Calculations on the reaction Ga-O + H2 → Ga-H + H-O of one molecule with one Ga-O bond in non-crystalline Ga₂O₃ (at one 1.79 Å bond picked for a low transition state, with the attacked Ga bonded to 4 O, and the leaving O to 2 Ga at an angle of 103° to the bond) with PBE0-D3(BJ) on r²SCAN+rVV10 geometries (remark: a learned potential made the glass) yield a calculated supercell bandgap at the Γ point prior to insertion of the molecule of 4.58 eV and a calculated Eg (supercell, Γ, pre-reaction complex) of 4.52 eV. Calculations on the reaction Si-CH3 + H2S → Si-SH + CH4 of one molecule with one Si-CH3 bond in carbon-doped oxide (SiCOH) with one CH3 for every three Si (amorphous Si₃₀C₁₀O₅₅H₃₀ model) (at one 1.84 Å bond picked for a low product, with the attacked Si bonded to 3 O and 1 C, and the leaving C to 3 H and 1 Si at angles of 110°, 111° and 112° to the bond) with r²SCAN+rVV10 (remark: the glass is a bond-switching model) yield a calculated supercell bandgap at the Γ point prior to insertion of the molecule of 6.27 eV, a calculated Eg (supercell, Γ, pre-reaction complex) of 4.77 eV, a calculated zone-centre energy gap of the cell at the reaction's saddle point of 4.45 eV and a calculated Γ–Γ gap of the periodic cell in the product configuration of 5.27 eV. With PBE0-D3(BJ) on r²SCAN+rVV10 geometries, we obtain for the reaction Sr-O + HF → Sr-F + H-O of one molecule with one Sr-O bond in non-crystalline SrTiO₃ (at one 2.54 Å bond picked for a low product, with the attacked Sr bonded to 7 O, and the leaving O to 1 Ti and 3 Sr at angles of 100°, 104° and 146° to the bond) (remark: a learned potential made the glass; the molecule falls apart with no barrier; the attacked bond doesn't fully break) a calculated Γ–Γ gap of the periodic cell in the product configuration of 5.64 eV. With PBE0-D3(BJ) on r²SCAN+rVV10 geometries, we obtain for the reaction Si-O + HBr → Si-Br + H-O of one molecule with one Si-O bond in non-crystalline Hf₂Si₂O₅N₂ (at one 1.68 Å bond picked as typical, with the attacked Si bonded to 2 O and 2 N, and the leaving O to 1 Si and 2 Hf at angles of 92° and 127° to the bond) (remark: a learned potential made the glass) a calculated supercell bandgap at the Γ point prior to insertion of the molecule of 4.85 eV. With r²SCAN+rVV10, we obtain for the reaction Si-O + H2S → Si-SH + H-O of one molecule with one Si-O bond in non-crystalline HfSiO₄ (at one 1.65 Å bond picked as typical, with the attacked Si bonded to 4 O, and the leaving O to 1 Si and 2 Hf at angles of 95° and 127° to the bond) (remark: a learned potential made the glass) a calculated supercell bandgap at the Γ point prior to insertion of the molecule of 4.76 eV. Calculations on the reaction B-O + H2S → B-SH + H-O of one molecule with one B-O bond in borophosphosilicate glass (BPSG) with 3 B and 2 P atoms per 14 Si atoms (Si₂₈B₆P₄O₇₅ cell) (at one 1.37 Å bond picked for a low transition state, with the attacked B bonded to 3 O, and the leaving O to 1 B and 1 Si at an angle of 127° to the bond) with PBE0-D3(BJ) on r²SCAN+rVV10 geometries (remark: the glass is a bond-switching model) yield a calculated supercell bandgap at the Γ point prior to insertion of the molecule of 7.81 eV, a calculated Eg (supercell, Γ, pre-reaction complex) of 6.48 eV, a calculated zone-centre energy gap of the cell at the reaction's saddle point of 7.14 eV and a calculated Γ–Γ gap of the periodic cell in the product configuration of 6.49 eV. Calculations on the reaction Si-Si + HCl → Si-Cl + H-Si of one molecule with one Si-Si bond in Si₄₄O₆₆ model of amorphous SiOₓ with x = 1.5 (at one 2.33 Å bond picked as typical, with the attacked Si bonded to 3 O and 1 Si, and the leaving Si to 1 O and 3 Si at angles of 104°, 108° and 114° to the bond) with PBE0-D3(BJ) on r²SCAN+rVV10 geometries (remark: the glass is a bond-switching model) yield a calculated supercell bandgap at the Γ point prior to insertion of the molecule of 4.65 eV, a calculated Eg (supercell, Γ, pre-reaction complex) of 4.63 eV, a calculated zone-centre energy gap of the cell at the reaction's saddle point of 4.51 eV and a calculated Γ–Γ gap of the periodic cell in the product configuration of 4.68 eV. With PBE0-D3(BJ) on r²SCAN+rVV10 geometries, we obtain for the reaction Al-O + H2 → Al-H + H-O of one molecule with one Al-O bond in amorphous Al2SiO5 (at one 1.76 Å bond picked as typical, with the attacked Al bonded to 4 O, and the leaving O to 3 Al at angles of 114° and 128° to the bond) (remark: a learned potential made the glass) a calculated supercell bandgap at the Γ point prior to insertion of the molecule of 6.62 eV and a calculated Eg (supercell, Γ, pre-reaction complex) of 6.67 eV. Calculations on the reaction Si-O + HBr → Si-Br + H-O of one molecule with one Si-O bond in non-crystalline MgSiO₃ (at one 1.64 Å bond picked for a low transition state, with the attacked Si bonded to 4 O, and the leaving O to 1 Si and 2 Mg at angles of 116° and 134° to the bond) with PBE0-D3(BJ) on r²SCAN+rVV10 geometries (remark: a learned potential made the glass; the highest of 2 saddles; a higher saddle may lie on the way) yield a calculated zone-centre energy gap of the cell at the reaction's saddle point of 6.26 eV. With PBE0-D3(BJ) on r²SCAN+rVV10 geometries, we obtain for the reaction Si-N + CH3OH → Si-OCH3 + H-N of one molecule with one Si-N bond in a-SiOCN containing 11 at.% H (Si₄₀O₄₀N₁₈C₁₀H₁₄ cell) (at one 1.72 Å bond picked for a low transition state, with the attacked Si bonded to 1 O and 3 N, and the leaving N to 1 H and 2 Si at angles of 116° and 116° to the bond) (remark: the glass is a bond-switching model; the attacked bond doesn't fully break) a calculated zone-centre energy gap of the cell at the reaction's saddle point of 6.07 eV and a calculated Γ–Γ gap of the periodic cell in the product configuration of 6.03 eV. With PBE0-D3(BJ) on r²SCAN+rVV10 geometries, we obtain for the reaction Y-O + NH3 → Y-NH2 + H-O of one molecule with one Y-O bond in non-crystalline Y₂O₃ (at one 2.12 Å bond picked for a low transition state, with the attacked Y bonded to 5 O, and the leaving O to 4 Y at angles of 96°, 98° and 160° to the bond) (remark: a learned potential made the glass) a calculated supercell bandgap at the Γ point prior to insertion of the molecule of 5.94 eV and a calculated Eg (supercell, Γ, pre-reaction complex) of 5.97 eV. With PBE0-D3(BJ) on r²SCAN+rVV10 geometries, we obtain for the reaction Nb-O + H2S → Nb-SH + H-O of one molecule with one Nb-O bond in amorphous Nb2O5 (at one 2.01 Å bond picked as typical, with the attacked Nb bonded to 5 O, and the leaving O to 2 Nb at an angle of 141° to the bond) (remark: a learned potential made the glass; the attacked bond doesn't fully break) a calculated zone-centre energy gap of the cell at the reaction's saddle point of 4.19 eV and a calculated Γ–Γ gap of the periodic cell in the product configuration of 3.51 eV. Calculations on the reaction Zr-O + H2 → Zr-H + H-O of one molecule with one Zr-O bond in non-crystalline Zr₂Al₂O₇ (at one 2 Å bond picked for a low product, with the attacked Zr bonded to 6 O, and the leaving O to 3 Zr at angles of 103° and 126° to the bond) with PBE0-D3(BJ) on r²SCAN+rVV10 geometries (remark: a learned potential made the glass) yield a calculated supercell bandgap at the Γ point prior to insertion of the molecule of 6.20 eV and a calculated Eg (supercell, Γ, pre-reaction complex) of 6.32 eV. With PBE0-D3(BJ) on r²SCAN+rVV10 geometries, we obtain for the reaction Si-Si + H2S → Si-SH + H-Si of one molecule with one Si-Si bond in hydrogenated amorphous silicon carbide (a-SiC:H, 42 at.% H, Si₄₀C₄₄H₆₀ cell) (at one 2.31 Å bond picked as typical, with the attacked Si bonded to 1 H, 2 C and 1 Si, and the leaving Si to 2 C and 2 Si at angles of 103°, 113° and 114° to the bond) (remark: the glass is a bond-switching model) a calculated supercell bandgap at the Γ point prior to insertion of the molecule of 4.35 eV, a calculated Eg (supercell, Γ, pre-reaction complex) of 4.33 eV, a calculated zone-centre energy gap of the cell at the reaction's saddle point of 3.65 eV and a calculated Γ–Γ gap of the periodic cell in the product configuration of 4.36 eV. With PBE0-D3(BJ) on r²SCAN+rVV10 geometries, we obtain for the reaction Si-H + CH3OH → Si-OCH3 + H2 of one molecule with one Si-H bond in hydrogenated a-Si containing 10 atomic percent hydrogen (represented by H₁₂Si₁₀₈) (at one 1.5 Å bond picked for a low transition state, with the attacked Si bonded to H at 1.50, Si at 2.35, Si at 2.45 and Si at 2.49 Å, and the leaving H to 1 Si) (remark: a learned potential made the glass) a calculated supercell bandgap at the Γ point prior to insertion of the molecule of 2.33 eV, a calculated Eg (supercell, Γ, pre-reaction complex) of 2.34 eV, a calculated zone-centre energy gap of the cell at the reaction's saddle point of 1.84 eV and a calculated Γ–Γ gap of the periodic cell in the product configuration of 2.35 eV. Calculations on the reaction Se-Se + H2 → Se-H + H-Se of one molecule with one Se-Se bond in non-crystalline GeSe₂ (at one 2.31 Å bond picked for a low transition state and for a low product, with the attacked Se bonded to 1 Se and 1 Ge, and the leaving Se to 1 Se and 1 Ge at an angle of 100° to the bond) with r²SCAN+rVV10 (remark: a learned potential made the glass; the highest of 2 saddles; a higher saddle may lie on the way) yield a calculated zone-centre energy gap of the cell at the reaction's saddle point of 1.02 eV.